Simulation summary

Compound & System & Functional & Remark & E_onset (O K-edge, σ = 0.25 Mb) [eV] & Intensity-weighted mean energy of the O K-edge absorption (528–548 eV) [eV] & Energy of the 1st of 4 peaks in the oxygen K-edge X-ray absorption spectrum [eV] & O K-edge photoabsorption peak location (no. 2 of 4) [eV] & O K-edge photoabsorption peak location (no. 3 of 4) [eV] & O K-edge XAS peak position (4th of 4 peaks) [eV] \\
\hline
amorphous InGaZnO₄ cooled from the melt at 3 K/ps & O atom (of a hydroxyl; neighbours In at 2.19 Å (which has 6 O), In at 2.21 Å (6 O), In at 2.26 Å (6 O); H at 1.021 Å; 1.02 Å from the defect) at interstitial H (charge +1; as a hydroxyl; nearest metals Ga at 2.5 Å, Ga at 2.6 Å, In at 2.6 Å, In at 2.7 Å and In at 2.7 Å), broadened by 1 eV, energy scale aligned to the experimental peak of ZnO & r2SCAN with half a core hole & such values missed their lab check; a learned potential made the glass & 532.64 & 540.19 & 534.4 & 538.8 & 542.0 & 546.7 \\